Formula & System & Theory & Remark & (+1/0) charge transition level above the a-InGaZnO4 VBM [eV] \\
\hline
interstitial O near the interface of amorphous SiO2 on amorphous InGaZnO4 (model 2) & d = 1.9 Å from interface 2 into a-SiO2, bonding: 1 O (q = +1), 1 In + 1 Si (q = -2) & HISS & one site in one model; the same calculation in HSE06 missed its lab check & 2.00 \\